Calculated properties

monoclinic IGZO [#10], point defect Ir(Ga), Ga and Zn ordered in rows, charge +3, spin 1/2, about Cs symmetry, nucleus: Ir with 5 O at 1.79 to 2.04 Å, part of the defect and with the most spin by DFT-HSE06 (remark: transition-metal guests' couplings missed their lab check; the orbital term is left out, and may be large; the isotropic part lacks core polarization; in a test radical the isotropic part was over 25% off the all-electron value) -> axial ¹⁹³Ir hyperfine coupling b (A∥ = a + 2b) -18.6 MHz